Calculated properties

r2SCAN+rVV10 gives tetragonal (P42/nmc) HfO2 co-doped with 9.38 at.% Y and 9.38 at.% V (cation basis) (0 GPa, Hf26Y3V3O64 quasirandom supercell, single configuration) a mean Bader charge of Y of 2.26 e, a mean Bader charge of Hf of 2.73 e, a mean Bader charge of V of 2.33 e and a mean Bader charge of O of -1.33 e. r2SCAN+rVV10 predicts that Y/Ta-codoped HfO2 in the antipolar Pbca phase, 6.25 cation% Y and 6.25 cation% Ta (in-plane lattice fixed to the polar phase's (001) plane at +2% biaxial strain, most stable orientation of this phase, one Hf28Y2Ta2O64 special quasirandom structure) has a mean Bader charge of Y of 2.25 e, a mean Bader charge of Hf of 2.73 e, a mean Bader charge of Ta of 3.04 e and a mean Bader charge of O of -1.36 e.